Calculated properties

Task: estimate the r2SCAN+rVV10 result for the (010) surface of HfZrH4 in C2/m (7.0 Å film).
Answer: calculated band gap 0.00 eV

Q: What does PBE+D3(BJ) give for Ge2RhVTe6 in R3, no. 146?
A: The calculated band gap is 0.00 eV.

Task: estimate the HSE result for a two-dimensional structure of HfTeS (remark: doubtful: the step to a band edge, which was taken from another method's bands, may not hold here).
Answer: calculated band gap 0.00 eV

Task: estimate the GGA-PBEsol result for NbVO5 in P2/m, no. 10.
Answer: calculated band gap 1.07 eV

Task: estimate the r²SCAN result for SnCdAsP in Cc, no. 9.
Answer: calculated band gap 0.35 eV

Task: estimate the GGA-PBE result for ordered RbCsSe1.5S1.5(010) surface in Cm, no. 8 (15.9 Å thin film).
Answer: calculated band gap 1.04 eV

Task: estimate the HSE06@PBE result for vacancy-ordered double perovskite SnCs2Cl6(111) surface in Fm-3m, no. 225 (17.9 Å thin film).
Answer: calculated band gap 4.10 eV
When bulk SnCs2Cl6 (vacancy-ordered double perovskite, Fm-3m) is measured, the band gap is 3.9 eV.

Task: estimate the r²SCAN result for PtIrSi2(010) surface in P21/m, no. 11 (8.9 Å thin film).
Answer: calculated band gap 0.00 eV

Task: estimate the DFT-LDA result for the (11-20) surface of AuInTe2 in P3m1 (9.1 Å film).
Answer: calculated band gap 0.85 eV

Task: estimate the GGA-PBEsol result for ordered In0.2Ga0.8(100) surface in P4/nbm, no. 125 (5.7 Å thin film).
Answer: calculated band gap 0.00 eV

Q: What does LAK give for BiSbSeTe2 in Cm, no. 8?
A: The calculated band gap is 0.73 eV.

Task: estimate the DFT-LDA result for wurtzite AlP(11-20) surface (5.8 Å thin film).
Answer: calculated band gap 1.21 eV
Experimentally, bulk AlP (F-43m) has a band gap of 2.52 eV.

Task: estimate the HSEsol result for a two-dimensional structure of C in R-3m, no. 166 (3 layers thick).
Answer: calculated band gap 0.00 eV
Measurements on C (graphene, P6/mmm) find a band gap of 0.0 eV (monolayer).

Q: What does GGA-PBEsol give for Al5Ni(001) surface in P2/m, no. 10 (13.1 Å thin film)?
A: The calculated band gap is 0.00 eV.

Task: estimate the r²SCAN result for LiS in P63/mmc, no. 194.
Answer: calculated band gap 1.42 eV

Q: What does RPBE give for Ge2Si(100) surface in Pmn21, no. 31 (H-capped slab of thickness 3.9 Å)?
A: The calculated band gap is 2.19 eV.